## Cu(111), 400 °C, 10000 Pa
Our DFT code (PBE) results
remark: counted from water less hydrogen
energy of adsorbed O: 0.96 eV

## (0001) surface of ruthenium at 100 Pa and 200 °C
RPBE results
remark: counted from water less hydrogen
energy of adsorbed O: -0.20 eV

## Os/Ru(0001), 100 °C, 10 Pa
RPBE results
remark: counted from water less hydrogen
energy of adsorbed O: -0.01 eV

## Ru$_3$Pt on Ir(111) at 100 °C and 1000 Pa
VASP (RPBE) results
remark: counted from water less hydrogen
energy of adsorbed O: -0.12 eV

## Pt/Ru(0001) at −2% strain, 25 °C, 1 Pa
RPBE results
remark: counted from water less hydrogen
energy of adsorbed O: 2.40 eV

## Pd on Pt(111) at 140 °C and 100 Pa with +1.5% applied strain
RPBE results
remark: counted from water less hydrogen
energy of adsorbed O: 1.22 eV

## Pt on Rh(111) at 150 °C and 10000 Pa with +1% applied strain
RPBE results
remark: counted from water less hydrogen
energy of adsorbed O: 1.95 eV

## Os(0001) (ε = −1.5%, T = 25 °C, p = 100 Pa)
VASP (RPBE) results
remark: counted from water less hydrogen
energy of adsorbed O: 0.15 eV

## Au(111) (ε = +2%, T = 300 °C, p = 100 Pa)
VASP (RPBE) results
remark: counted from water less hydrogen
energy of adsorbed O: 2.42 eV

## (111) surface of silver at 100 Pa and 150 °C
Our DFT code (PBE) results
remark: counted from water less hydrogen
energy of adsorbed O: 2.21 eV

## Cu$_3$Ag on Cu(111) at 400 °C and 10000 Pa
Our DFT code (PBE) results
remark: counted from water less hydrogen
energy of adsorbed O: 1.08 eV

## Os$_3$Au on Os(0001) at 275 °C and 1000 Pa
RPBE results
remark: counted from water less hydrogen
energy of adsorbed O: -0.30 eV